Simulation summary

r²SCAN+rVV10 gives the reaction O-SiH2I* + H2O2 → O-SiHI(OH)* + H2O (oxidant's insertion; following O-H* + SiH2I2 → O-SiH2I* + HI; the grafted Si is bonded to one O of the surface) on α-cristobalite SiO2(101) with 4.9 single silanols per nm² (1.63 nm² cell) a vacuum-referenced highest occupied level of the unreacted slab of -7.12 eV and a position of the initial slab's lowest empty electronic state relative to E<sub>vac</sub> of -1.46 eV.